Simulation summary

Na₂Ti₈RuVO₂₂ (P1); r2SCAN+U; density: 4.18 g/cm³; energy above competing phases: 118 meV/atom
CsRbCu4F12 (P21); a test of r2SCAN+rVV10's magnetic order (no splitting calculated) (remark: not an altermagnet); mean altermagnetic splitting in HSE06: 0.000 eV
BeZnGe₂As₄ (I4̄2m); r²SCAN; bulk modulus: 74 GPa
K₄LiTi₅F₂₀ (Cmmm); r2SCAN+U; volume: 12.9 Å³ per atom
Na2Ti7V2TcO22 (R-3); r2SCAN+U; calculated band gap: 0.31 eV
Ba₂SrWO₆ (R3̄); HSE; magnetic moment: 0.00 μB per atom
Sb4Se5S (P-1); r2SCAN+rVV10; density: 5.35 g/cm³; energy above competing phases: 34 meV/atom; cohesive energy: 3.04 eV/atom
ZrTa₃Mn₄ (Im3̄m); r²SCAN; formation energy: -0.04 eV per atom
LaMn2SnBi5 (P4/mmm); r2SCAN+rVV10; magnetic moment: 0.00 μB per atom
B2O3 (P32); PBE0; magnetic moment: 0.00 μB per atom
Y₈CrCo₁₅ (R3̄m), double counting: fixed, bands: pbesol, kelvin: 600; PBEsol+DMFT at 600 K with a fixed double counting; magnetic ions' share of the states at the poorer edge of the gap by DMFT, taken as 0 if there is no gap or a wide band sets it: 0.00 %
FeGeAs (Pmn21); r²SCAN; formation energy: 0.05 eV per atom
zinc blende beryllium oxide; derived from r2SCAN and from AFQMC on cohesion (with the RPA's size correction); cohesive energy per volume by AFQMC: 0.899 eV/Å³
BaCu₃Ga₅ (Imm2); r²SCAN; volume: 18.0 Å³ per atom
ZrSiTe₄ (010) surface (Cmc2₁); r2SCAN+rVV10; surface energy: 0.19 J/m²
CuMnVSe₄ (I222); r2SCAN+rVV10; magnetic moment: 0.00 μB per atom